Computed values

GGA-PBE run on Ti2Rh5Cu2Al5 (space group P4mm) finished: density of states within about 0.4 eV of the Fermi level = 0.487 states/eV per atom, spin polarisation near the Fermi level = 3.84 %